Simulation summary

At the transition-state theory on ωB97M-V//r2SCAN+rVV10 level, the reaction GeCl4(g) + H* → GeCl3* + HCl(g) (exchange with a surface group; the two bonds swap partners) at a surface Si atom on Si(001)-2x1:H (periodic surface cell, 2.36 nm²) (remark: not checked against measurements) shows a log₁₀ of the first-order rate constant for reaction from the adsorbed state, in s⁻¹, at 800 °C of 5.1 and a log₁₀ of the first-order rate constant for reaction from the adsorbed state, in s⁻¹, at 1000 °C of 6.4.

According to DFT (r2SCAN), the point defect Mg_Hf in tetragonal HfO2 has a distance between Mg and its nearest neighbor O in the +2 charge state of 2.02 Å, a Mg off-site displacement, q = +2 of 0.30 Å, a distance between Mg and its nearest neighbor O in the 0 charge state of 1.97 Å and a Mg off-site displacement, q = 0 of 0.31 Å.

At the DD-PBE0 on HSE06 geometries level, a C_Si-C_Si pair in β-Si3N4 (charge +1, spin 1/2, about Cs symmetry, nucleus: N with 1 C at 1.46 Å and 1 Si at 1.79 Å, with the most spin) shows an isotropic ¹⁴N hfcc of 34.1 MHz, a ¹⁴N anisotropic hyperfine constant b (A∥ = a + 2b) of 40.0 MHz, an e²Qq/h (¹⁴N) of -5.52 MHz and a Voronoi spin population of the atom of 0.804 electrons.

At the HSE06 on r2SCAN+rVV10 geometries level, w-SiC with a 180° domain wall on (10-10) ((10-10) inversion domain boundary, IDB* structure, εxx = εyy = -4% with z ∥ c) (remark: not checked against measurements; the path didn't fully converge) shows a Peierls barrier of the domain wall per unit area of 1273.2 mJ/m².

According to r2SCAN+rVV10, Ca-doped rock-salt MgO (2 Ca replacing Mg in 16 formula units) (one quasi-random cell, stress-free, space group Fmmm) (remark: not checked against measurements) has a fractional contribution of oxygen to the valence band edge of 0.98, a relative contribution of O orbitals to the CB edge of 0.45, a relative contribution of Mg orbitals to the CB edge of 0.44 and a relative contribution of Ca orbitals to the CB edge of 0.11.

According to scalar-relativistic r2SCAN, an isolated pair of neutral Sr and Os atoms (lowest electronic state found, classical scattering by the repulsive part of the potential, Sr striking Os at rest, by laboratory energy) (remark: not checked against measurements) has a Sn at 146 eV of 307 eV Å², a Sn at 438 eV of 614 eV Å², a Sn at 1461 eV of 1190 eV Å² and a Sn at 4382 eV of 1970 eV Å².

At the LAK on r2SCAN geometries level, an H atom (neighbours In at 1.86 Å (which has 3 O), In at 1.98 Å (5 O); nearest O at 2.50 and 2.59 Å) at an O vacancy holding one H (charge -1; as H on metal; the missing O was bonded to 2 In, 1 Ga and 1 Zn; nearest metals In at 2.0 Å, In at 2.2 Å, Ga at 2.2 Å, Zn at 2.3 Å and Ga at 3.5 Å) in amorphous oxide with a metal composition of In:Ga:Zn = 1:3:2 (remark: such values missed their lab check, which had only other elements; a learned potential made the glass; metals trap two of the electrons, and in HSE06 such forms are almost never as stable as charge +1) shows a ²H quadrupole coupling C_Q (eQV_zz/h) of 0.061 MHz and an EFG asymmetry parameter η of 0.32.

According to HSE06 on r2SCAN geometries, an O atom (bonded to 1 In, 1 Ga and 1 Zn; 3.98 Å from the defect) at an O vacancy holding one H (charge -1; as H on metal; the missing O was bonded to 1 In, 1 Ga and 1 Zn; nearest metals Ga at 1.4 Å, In at 1.7 Å, Zn at 2.2 Å, Zn at 3.3 Å and In at 3.5 Å) in amorphous form of InGaZnO4 (remark: such values missed their lab check; a learned potential made the glass; metals trap two of the electrons, and in HSE06 such forms are almost never as stable as charge +1) has a ¹⁷O quadrupole coupling C_Q (eQV_zz/h) of 5.95 MHz.